DFT results

| crystal | space group | system | method | remark | result |
|---|---|---|---|---|---|
| InGaZnO4 | P2/m | Li_Zn–V_In complex, with an ordered cation distribution, In sublattice site surrounded by 6 O at 2.19 Å on average, net spin moment 2 μB when the charge is -2 and 1 μB when it is -3 | HISS + one-dimensional multiphonon theory with HSE06 coupling | one charge is never the lowest (negative U); the pair isn't bound at some charges; such values missed their lab check badly, and real capture can be far faster | direct multiphonon electron capture cross-section at 300 K, charge state -2 1.3e-19 cm² |
| m-HfO2 | - | B_i, net magnetization 0 μB (q = +3), 1 μB (q = +2), metastable geometry for q = +3 | HISS + one-dimensional multiphonon theory with HSE06 coupling | one charge is never the lowest (negative U); from an extrapolated curve; near or past the s-wave limit, so it only shows fast capture; such values missed their lab check badly, and real capture can be far faster | direct multiphonon electron capture cross-section at 300 K, charge state +3 2.9e-12 cm² |
| β-Si3N4 | - | N_Si, overall spin moment 1 μB when the defect charge is -2, 0 μB when it is -3 | HISS + one-dimensional multiphonon theory with HSE06 coupling | the repulsion is overstated; such values missed their lab check badly, and real capture can be far faster | direct multiphonon electron capture cross-section at 300 K, charge state -2 1e-19 cm² |
| 4H-SiC | - | P_Si–H_i complex, at the h site of Si, total magnetic moment 1 μ_B for q = +1 and 0 μ_B for q = 0, metastable configuration for q = +1 | HSE06 + one-dimensional multiphonon theory | one charge is never the lowest (negative U); such values missed their lab check badly, and real capture can be far faster | direct nonradiative multiphonon hole capture cross section at T = 300 K, initial charge state 0 7.9e-16 cm²; direct nonradiative multiphonon hole capture cross section at T = 150 K, initial charge state 0 1.2e-15 cm²; direct nonradiative multiphonon hole capture cross section at T = 450 K, initial charge state 0 6e-16 cm²; C_p (300 K, direct multiphonon capture, defect charge q = 0 before capture) 7.2e-09 cm³/s; apparent activation energy E_σ for hole capture at charge 0, from the cross-section near 300 K -0.02 eV |
| wurtzite GaN | - | Re_Ga, overall spin moment 0 μB when the defect charge is +4, 1 μB when it is +3 | HISS + one-dimensional multiphonon theory with HSE06 coupling | an unsure charge correction; other routes probably dominate; the repulsion is overstated; such values missed their lab check badly, and real capture can be far faster | direct nonradiative multiphonon hole capture cross section at T = 300 K, initial charge state +3 2.5e-24 cm² |
| Si-I | - | Zr_i, overall spin moment 3 μB when the defect charge is +1, 2 μB when it is 0 | DD-r2SCAN + one-dimensional multiphonon theory with HSE06 coupling | the spin is unsure; from an extrapolated curve; other routes probably dominate; such values missed their lab check badly, and real capture can be far faster | direct multiphonon electron capture cross-section at 300 K, charge state +1 6.2e-16 cm² |